amorphous Si2N2O with 1.7 NH2, 3.4 OH and 3.4 NH per nm², full inhibitor layer of butanethiol (bound by BuSH + NH2* → C4H9S* + NH3), 1.18 nm² cell, 1.7 molecules per nm² by r2SCAN+rVV10 (remark: another form might fill its gaps; one patch of a glass that a learned potential made; the slab has a lower form; this layer may not form) => largest opening diameter after removal of the most weakly bound molecule 7.0 Å, fractional surface coverage by the molecules' van der Waals spheres 0.57, maximum pinhole diameter 5.3 Å, mean z<sub>top</sub> of the molecules above the surface 3.6 Å
bare Cu(111), full inhibitor layer of benzenethiol (bound by PhSH → C6H5S* + ½ H2), 1.48 nm² cell, 5.4 molecules per nm² by r2SCAN+rVV10 (remark: the full layer is bonded otherwise than a lone molecule) => largest opening diameter after removal of the most weakly bound molecule 1.7 Å, fractional surface coverage by the molecules' van der Waals spheres 1, maximum pinhole diameter 0.1 Å, mean z<sub>top</sub> of the molecules above the surface 6.9 Å
β-Si<sub>3</sub>N<sub>4</sub>(0001) surface with OH and NH densities of 6.0 and 6.0 nm⁻², respectively, full inhibitor layer of (dimethylamino)trimethylsilane (bound by SiMe3(NMe2) + H* → SiC3H9* + C2H7N), 1.50 nm² cell, 2.0 molecules per nm² by r2SCAN+rVV10 (remark: the slab has a lower form) => largest opening diameter after removal of the most weakly bound molecule 8.0 Å, fractional surface coverage by the molecules' van der Waals spheres 0.67, maximum pinhole diameter 1.6 Å, mean z<sub>top</sub> of the molecules above the surface 3.3 Å
pristine Si–Co–Si trilayer-terminated CoSi<sub>2</sub>(111), full inhibitor layer of butanethiol (bound by BuSH → C4H9S* + H*), 1.10 nm² cell, 3.6 molecules per nm² by r2SCAN+rVV10 => largest opening diameter after removal of the most weakly bound molecule 3.3 Å, fractional surface coverage by the molecules' van der Waals spheres 0.95, maximum pinhole diameter 1.4 Å, mean z<sub>top</sub> of the molecules above the surface 5.9 Å
non-crystalline TiO<sub>2</sub> with 4.1 surface OH groups per square nanometer, full inhibitor layer of (dimethylamino)trimethylsilane (bound by SiMe3(NMe2) + H* → SiC3H9* + C2H7N), 1.46 nm² cell, 3.4 molecules per nm² by r2SCAN+rVV10 (remark: one patch of a glass that a learned potential made) => largest opening diameter after removal of the most weakly bound molecule 3.0 Å, fractional surface coverage by the molecules' van der Waals spheres 0.91, maximum pinhole diameter 1.5 Å, mean z<sub>top</sub> of the molecules above the surface 3.5 Å
clean (110) surface of tungsten, full inhibitor layer of butanal (bound by butanal → C4H7O* + ½ H2), 1.48 nm² cell, 4.0 molecules per nm² by r2SCAN+rVV10 => largest opening diameter after removal of the most weakly bound molecule 2.7 Å, fractional surface coverage by the molecules' van der Waals spheres 0.92, maximum pinhole diameter 1.2 Å, mean z<sub>top</sub> of the molecules above the surface 5.2 Å
non-crystalline Al<sub>2</sub>O<sub>3</sub> with 7.2 surface OH groups per square nanometer, full inhibitor layer of butyltrihydroxysilane (bound by Si(nBu)(OH)3 + OH* → SiC4H11O3* + H2O), 1.11 nm² cell, 3.6 molecules per nm² by r2SCAN+rVV10 (remark: one patch of a glass that a learned potential made; sensitive to the site; the slab has a lower form) => largest opening diameter after removal of the most weakly bound molecule 2.9 Å, fractional surface coverage by the molecules' van der Waals spheres 0.94, maximum pinhole diameter 1.1 Å, mean z<sub>top</sub> of the molecules above the surface 5.7 Å
Si(100)-(2×1), with one H on each dimer atom, full inhibitor layer of acetylacetone (enol) (bound by Hacac + H* → C5H7O2* + H2), 1.18 nm² cell, 3.4 molecules per nm² by r2SCAN+rVV10 (remark: this layer may not form) => largest opening diameter after removal of the most weakly bound molecule 3.8 Å, fractional surface coverage by the molecules' van der Waals spheres 0.88, maximum pinhole diameter 1.8 Å, mean z<sub>top</sub> of the molecules above the surface 5.5 Å
bare Mo(110), full inhibitor layer of (dimethylamino)dimethyl(octyl)silane (bound by SiMe2(nOct)(NMe2) → SiC12H28N* + ½ H2), 1.54 nm² cell, 2.6 molecules per nm² by r2SCAN+rVV10 => largest opening diameter after removal of the most weakly bound molecule 1.0 Å, fractional surface coverage by the molecules' van der Waals spheres 1, maximum pinhole diameter 0.0 Å, mean z<sub>top</sub> of the molecules above the surface 10.4 Å
clean (111) surface of platinum, full inhibitor layer of butanethiol (bound by BuSH → C4H9S* + ½ H2), 1.67 nm² cell, 5.4 molecules per nm² by r2SCAN+rVV10 => largest opening diameter after removal of the most weakly bound molecule 1.5 Å, fractional surface coverage by the molecules' van der Waals spheres 0.99, maximum pinhole diameter 0.5 Å, mean z<sub>top</sub> of the molecules above the surface 7.5 Å
non-crystalline SiO<sub>2</sub> with 4.1 surface OH groups per square nanometer, full inhibitor layer of ethanol (bound by EtOH + OH* → C2H5O* + H2O), 1.45 nm² cell, 3.4 molecules per nm² by r2SCAN+rVV10 (remark: one patch of a glass that a learned potential made; the slab has a lower form; this layer may not form) => largest opening diameter after removal of the most weakly bound molecule 4.8 Å, fractional surface coverage by the molecules' van der Waals spheres 0.62, maximum pinhole diameter 4.2 Å, mean z<sub>top</sub> of the molecules above the surface 2.1 Å
TiN(100) (clean surface), full inhibitor layer of trimethoxy(propyl)silane (bound by Si(nPr)(OMe)3 → SiC5H13O2* + CH3O*), 1.78 nm² cell, 1.7 molecules per nm² by r2SCAN+rVV10 (remark: its electronic state is in doubt) => largest opening diameter after removal of the most weakly bound molecule 4.1 Å, fractional surface coverage by the molecules' van der Waals spheres 0.95, maximum pinhole diameter 0.7 Å, mean z<sub>top</sub> of the molecules above the surface 4.9 Å